r2SCAN+rVV10 predicts that the reaction O-H* + HfI4 → O-HfI3* + HI on amorphous SiO2 film surface with an areal OH density of 4.1/nm² (in-plane cell area 1.45 nm²) (remark: one patch of a glass that a learned potential made; the slab has a lower form) has a Bader charge of the reacting O atom at the transition state of -1.45 e, a Bader charge of the reacting H atom at the transition state of 0.32 e, a Bader charge of the reacting Hf atom at the transition state of 2.27 e and a Bader charge of the reacting I atom at the transition state of -0.38 e.

r2SCAN+rVV10 gives the reaction O-H* + HfCl4 → O-HfCl3* + HCl at a full inhibitor layer of 2,2,6,6-tetramethyl-3,5-heptanedione (enol) (bound by Hthd + OH* → C11H19O2* + H2O; 1.7 per nm²), less one molecule per cell, on amorphous HfO2 film surface with an areal OH density of 6.7/nm² (in-plane cell area 1.19 nm²) (remark: an unconfirmed saddle; one patch of a glass that a learned potential made) a Bader charge of the reacting O atom at the transition state of -1.33 e, a Bader charge of the reacting H atom at the transition state of 0.37 e, a Bader charge of the reacting Hf atom at the transition state of 2.58 e and a Bader charge of the reacting Cl atom at the transition state of -0.38 e.

r2SCAN+rVV10 gives the reaction O-[C4H12NSi]* + WF6 → O-WF5* + [C4H12NSi]F at a full inhibitor layer of bis(dimethylamino)dimethylsilane (bound by SiMe2(NMe2)2 + H* → SiC4H12N* + C2H7N; 1.8 per nm²) on amorphous Al2O3 film surface with an areal OH density of 7.2/nm² (in-plane cell area 1.11 nm²) (remark: an unconfirmed saddle; one patch of a glass that a learned potential made; the slab has a lower form) a Bader charge of the reacting O atom at the transition state of -1.26 e, a Bader charge of the reacting Si atom at the transition state of 3.09 e, a Bader charge of the reacting W atom at the transition state of 3.38 e and a Bader charge of the reacting F atom at the transition state of -0.77 e.

r2SCAN+rVV10 gives the reaction O-H* + HfCl4 → O-HfCl3* + HCl (first ligand exchange) on OH-covered a-InGaZnO4 with 6.9 OH nm⁻² (in-plane supercell area 1.16 nm²) (remark: one patch of a glass that a learned potential made) a Bader charge of the reacting O atom at the transition state of -1.27 e, a Bader charge of the reacting H atom at the transition state of 0.50 e, a Bader charge of the reacting Hf atom at the transition state of 2.56 e and a Bader charge of the reacting Cl atom at the transition state of -0.60 e.

r2SCAN+rVV10 predicts that the reaction [C2F3O2]* + Ru(tmm)(CO)3 → [C2F3O2]Ru(tmm)(CO)2* + CO (Ru(tmm)(CO)3 = tricarbonyl(trimethylenemethane)ruthenium) at a full inhibitor layer of CF3COOH (bound by CF3COOH → C2O2F3* + ½ H2; 6.3 per nm²), less one molecule per cell, on pristine Ru(0001) (in-plane cell area 1.57 nm²) (remark: an unconfirmed saddle) has a Bader charge of the reacting O atom at the transition state of -1.19 e, a Bader charge of the reacting Ru atom at the transition state of 0.92 e and a Bader charge of the reacting C atom at the transition state of 1.18 e.

r2SCAN+rVV10 predicts that the reaction Ru(tmm)(CO)3 → Ru(tmm)(CO)2* + CO (Ru(tmm)(CO)3 = tricarbonyl(trimethylenemethane)ruthenium) at a full inhibitor layer of acetylacetone (enol) (bound by Hacac + OH* → C5H7O2* + H2O; 2.0 per nm²) on amorphous TiO2 with 4.1 OH per nm² (1.46 nm² cell) (remark: an unconfirmed saddle; one patch of a glass that a learned potential made) has a Bader charge of the reacting O atom at the transition state of -1.17 e, a Bader charge of the reacting Ru atom at the transition state of 0.90 e and a Bader charge of the reacting C atom at the transition state of 1.15 e.

r2SCAN+rVV10 predicts that the reaction [CH3O3S]* + Ru(tmm)(CO)3 → [CH3O3S]Ru(tmm)(CO)2* + CO (Ru(tmm)(CO)3 = tricarbonyl(trimethylenemethane)ruthenium) at a full inhibitor layer of methanesulfonic acid (bound by MeSO3H + NH2* → CH3SO3* + NH3; 3.4 per nm²) on amorphous Si3N4 with 4.3 NH2 and 4.3 NH per 100 Å² of surface (in-plane cell area 1.16 nm²) (remark: an unconfirmed saddle; one patch of a glass that a learned potential made; the slab has a lower form) has a Bader charge of the reacting O atom at the transition state of -1.40 e, a Bader charge of the reacting Ru atom at the transition state of 0.89 e and a Bader charge of the reacting C atom at the transition state of 1.16 e.

r2SCAN+rVV10 predicts that the reaction O-H* + RuCp2 → O-Ru(C5H5)* + CpH (RuCp2 = bis(cyclopentadienyl)ruthenium) on Cu2O(100) with 5.6×10¹⁴ cm⁻² bridging OH (copper native oxide model) (in-plane cell area 1.43 nm²) has a Bader charge of the reacting O atom at the transition state of -1.11 e, a Bader charge of the reacting H atom at the transition state of 0.38 e and a Bader charge of the reacting Ru atom at the transition state of 0.79 e.